1. KNb0.25Sb0.75O3/Na0.5Ag0.5NbO3 on KNb0.25Sb0.75O3(001): a dielectric-dependent hybrid + SOC (remark: this method failed a lab check: barrier for electrons) conduction-band edge of Na0.5Ag0.5NbO3 above that of KNb0.25Sb0.75O3 0.366 eV
2. Ti0.7Al0.3O1.85 deposited on 4H-SiC: r2SCAN with hybrid band edges (remark: a learned potential made the glass) valence band offset (barrier for holes from 4H-SiC into Ti0.7Al0.3O1.85) 2.36 eV
3. NbIr3/Ge(100): r2SCAN interfacial energy γ 1.05 J/m^2
4. Rh(111) on LaAlO3(10−10): r2SCAN+rVV10 with HSE06 band edges electron Schottky barrier 2.44 eV
5. TiAl3(112) deposited on Cs2PbCl6(100): r2SCAN+rVV10 (remark: this method failed a lab check: work of separation) work of separation W_sep 0.61 J/m^2
6. Al2O3/Ni3Be interface: r2SCAN (remark: a learned potential made the glass) separated-electrode WF 4.448 eV, unrelaxed work of separation 1.880 J/m^2
7. AgTaF6(110) deposited on cubic PbTiO3(110): r2SCAN+rVV10 work of separation W_sep 0.99 J/m^2, smallest cross-interface atomic separation 1.86 Å, interface dipole potential step ΔV 1.90 eV
8. Al0.9Hf0.1O1.55 deposited on InGaAs2: dielectric-dependent PBE0 (remark: a learned potential made the glass; this method failed its lab check) calculated band-gap energy of the gate insulator 7.106 eV
9. IrSi/Si(100), with Cl segregated at the interface: r2SCAN interfacial energy γ 1.15 J/m^2
10. TiN(100) deposited on SrSnO3(010): r2SCAN+rVV10 (remark: this method failed a lab check: work of separation) work of separation W_sep 2.37 J/m^2
11. Zn0.9Ge0.1O1.1 deposited on GaN: dielectric-dependent PBE0 (remark: a learned potential made the glass) calculated band-gap energy of the gate insulator 3.402 eV
12. Ge2Sb2Te5(0001) on tetragonal HfO2(101): r2SCAN+rVV10 with HSE06 band edges valence-band edge of Ge2Sb2Te5 above that of HfO2 3.64 eV, conduction-band edge of Ge2Sb2Te5 above that of HfO2 -2.33 eV